DFT results

Compound	Space group	Case	Functional	Remark	E_form [eV atom⁻¹]	experiment
Ag2AlGaO4	P2/m	-	HSE06 hybrid DFT	-	-1.65	-
Fe2AlS2	I4/mmm	-	MS-PBEl	-	0.04	-
magnesium niobium sulfide (Mg4Nb2S9)	P6_3/m	-	MACE-MPA-0+D3(BJ) (machine-learned potential)	-	-1.18	-
tristrontium aluminate	R-3c	-	DFT (PBEsol)	-	-2.81	Sr3Al2O6 (Pa-3): formation enthalpy = -3544.7 kJ/mol (298 K)
RhPtAl2 intermetallic	P4/mmm	-	vdW-DF2	-	-0.95	-
Mo3PtS4Te4	P2/m	-	rev-vdW-DF2	-	-0.31	-
silver silicide (Ag5Si)	P-62m	-	DFT-LDA	-	0.07	-
CaTaO2	C2/m	-	r2SCAN meta-GGA	-	-2.22	-
tantalum niobium tungsten carbide (TaNb2WC4)	R-3m	R-3m ordering, 20% unlike pairs	HSE06 hybrid DFT	doubtful: it includes the strain energy of another functional's geometry	-0.47	-
VSn4S6Se4	P3m1	-	BEEF-vdW	-	-0.43	-
palladium tin telluride (Pd5SnTe2)	I4/mmm	-	r2SCAN+D3(BJ)	-	-0.45	-
lead lanthanum niobium oxide (Pb2LaNbO6)	C2/m	-	vdW-DF2	-	-2.63	-